Calculated properties

HSE06 + one-dimensional multiphonon theory run on InGaZnO4 (IGZO) [P2/m, #10], complex formed by an Al-on-Ga substitution and a missing O atom (AlGa–VO), with its cations ordered, on the O site with 1 Ga + 3 In neighbours at a mean 2.15 Å, net spin 0 μB at charge +2 and 1 μB at charge +1 (remark: one charge is never the lowest (negative U); the pair isn't bound at some charges; from an extrapolated curve; such values missed their lab check badly, and real capture can be far faster) finished: direct multiphonon-emission cross section for conduction-band electron capture at 150 K, q = +2 = 1.4e-14 cm²